Calculated properties

When the transition state of the gas-phase reaction RuCp2 + Si(NH2)(OSiH3)3 → Ru(NH2)Cp + Si(OSiH3)3(cyclo[CHCHCHCHCH]) (singlet path, step 2 of 2; second reactant: a molecular model of an amino group on oxide; surface modeled: silicon oxynitride) is calculated with ωB97X-D3(BJ) (remark: another of the model's groups binds in the highest saddle, which may lie too low), the magnitude of the imaginary wavenumber is 66 cm^-1, the length of the additional Ru-O bond between the two reactants is 2.28 Å, the Mayer bond order (MBO) of the additional Ru–O bond linking the reactants is 0.21 and the Hirshfeld group charge Q of the atoms originating from the first reactant is 0.26 e.
When the reaction Hf(NH2)(Cp)* → Hf(Cp)* + NH2* on Hf/N-terminated HfN(100) is calculated with r2SCAN+rVV10//rev-vdW-DF2 (remark: the same calculation in rev-vdW-DF2 missed its lab check), the energy barrier for the surface reaction from the adsorbed initial state is 1.53 eV.